Within r2SCAN meta-GGA, In6N2P2SbAs (P1) is found to have a volume per atom of 23.5 Å³/atom.
Within HSE06 hybrid DFT, Au6AgPd (Cmmm) (on the lattice of Au6LiAg) is found to have a near-Fermi-level density of states (DOS, window half-width ≈ 0.2 eV) of 0.265 states/eV per atom.
Mg2CdTe3 (Cc) was studied in r2SCAN meta-GGA, where its ΔH_f equals -0.89 eV atom⁻¹.
Ba2CuNiGe6 (Amm2) (at 2 GPa) was studied in DFT-LDA, where its near-Fermi-level density of states (DOS, window half-width ≈ 0.2 eV) equals 0.331 states/eV per atom.
BeZnSi2P4 (I-4) was studied in PET-OMat-S (machine-learned potential), where its compression modulus equals 87 GPa.
Within MS-B86bl, Al2PSb (R3m) (at 1 GPa) is found to have a calculated min. direct gap of 0.863 eV.
Within GGA-PBEsol, LaIn2BiTe4 (P2/m) (+3.6% biaxial strain in the (001) plane) is found to have a lowest zone-centre optic mode frequency (negative when imaginary) of 18.76 cm^-1.
Within GGA-PBEsol, α-NaFeO2-type SrHfN2 is found to have a calculated min. direct gap of 0.792 eV.